Computed values

According to ωB97X-D3(BJ), gaseous V(NtBu)Br3⁻ (doublet, anion of: tribromo(tert-butylimido)vanadium) has a V–N separation of 1.607 angstrom, a V–Br distance (center to ligand) of 2.425 angstrom, a Br-V-Br bond angle (min.) of 102 deg, a max. bond angle Br-V-Br of 117 deg, a minimum Br-V-N angle of 102 deg and a largest bromine–vanadium–nitrogen bond angle of 115 deg.